DFT results

1. the reaction SiH4* → SiH3* + H* on Mo(111): RPBE//rev-vdW-DF2 (remark: it probably has a faster way to split; no saddle was found on the path) peak energy of the proposed reaction pathway with respect to the adsorbed reactant 0.00 eV, E_a,app along the proposed path (gas-phase reactant as reference) -0.84 eV
2. surface reaction OOH_ads → OH_ads + O_ads on single-crystal Ru(0001): rev-vdW-DF2 (remark: this method missed its lab check; a bond is so stretched that an adsorbate may be little more than its pieces; the path may not begin at the reactant's pose; no saddle was found on the path) peak energy of the proposed reaction pathway with respect to the adsorbed reactant 0.00 eV
3. the reaction AlH2* → AlH* + H* on Al-terminated γ-TiAl(110): r2SCAN+rVV10//rev-vdW-DF2 (remark: the same calculation in rev-vdW-DF2 missed its lab check; no saddle was found on the path; the slab's lower magnetic state isn't used) peak energy of the proposed reaction pathway with respect to the adsorbed reactant 0.05 eV
4. reaction AlH3(N(CH3)3)* → AlH2(N(CH3)3)* + H* on Ir(111) precovered with 11.6 Al per nm², slab cell with a surface area of 1.03 nm²: optB88-vdW//rev-vdW-DF2 (remark: the same calculation in rev-vdW-DF2 missed its lab check on clean surfaces' barriers; the surface itself rearranges; an adsorbed state may be short-lived; the search may have missed a lower arrangement of the layer; no saddle, as the path falls straight to the products; the top lies below the separated reactants or products) peak energy of the proposed reaction pathway with respect to the adsorbed reactant -0.03 eV